First-principles data

r2SCAN+rVV10 gives rhombohedral Cs4Ce3PuSe8 [R-3m] a nearest neighbours (Pu–Se) of 2.97 Å, a nearest neighbours (Ce–Se) of 2.99 Å and a nearest neighbours (Cs–Se) of 3.60 Å.